Calculated properties

formula & system & theory & remark & infrared intensity per cell, sum of the two in-plane polarizations [km/mol] \\
\hline
α-cristobalite SiO2(101) surface with 4.9 single silanol groups per nm² & band of the C-C stretch of CH bonded to two C and Ru (the lower in wavenumber of 2 such; one mode per cell) at the reacting site before the step O-Ru(C5H5)* + H2O → O-Ru(OH)* + CpH (earlier: RuCp2 binds at O-H and loses Cp as CpH), 1.6 nm² supercell & PBEsol & not checked against measurements; rough, from few k-points & 2.0 \\